Task: estimate the r²SCAN result for an O atom (bonded to 4 Zn; 3.01 Å from the defect) at an O vacancy holding one H (charge +1; as H on metal; the missing O was bonded to 2 Ga and 1 Zn; nearest metals Ga at 1.7 Å, Zn at 1.8 Å, Ga at 3.0 Å, Zn at 3.5 Å and Zn at 3.5 Å) in amorphous Ga-Zn oxide (Ga:Zn = 1:5) (remark: such values missed their lab check; a learned potential made the glass; includes a lasting rearrangement of the glass).
Answer: ¹⁷O quadrupolar coupling constant C_Q -1.63 MHz and quadrupolar asymmetry 0.04

Task: estimate the r2SCAN-D4//ωB97X-D3(BJ) result for the ligand redistribution AlH(CH3)2(g) + BCl3(g) → AlH(CH3)Cl(g) + BCl2CH3(g) (remark: not checked against measurements).
Answer: ΔH_rxn at 298 K -109.3 kJ mol⁻¹

Task: estimate the r²SCAN result for an isolated 0.72 nm thick (100) slab of NiAl intermetallic [Pm-3m, No. 221] (thickness 5 atomic layers, two Al-terminated surfaces, plus an ordered top-side N adlayer, areal density 6.1 at./nm², T = 300 K, I ∥ [010], resolved by atomic-sphere weights).
Answer: ballistic conductance projected onto the N adsorbate, normalized to the total 4.7 %, fraction of the ballistic conductance carried by layer 1 from the top (Al) 2.8 %, fraction of the ballistic conductance carried by layer 2 from the top (Ni) 39.3 %, fraction of the ballistic conductance carried by layer 3 from the top (Al) 3.7 %, fraction of the ballistic conductance carried by layer 4 from the top (Ni) 43.5 % and fraction of the ballistic conductance carried by layer 5 from the top (Al) 6.0 %

Task: estimate the HSE06 (relaxed in HSE06) result for one H atom captured in an O vacancy in a-InGaZnO_x (In:Ga:Zn = 2:3:1) (mean over sites, EF = Ec, versus ½O2 and ½H2) (remark: a learned potential made the glass; not checked against measurements).
Answer: E_form, charge state +1 3.32 eV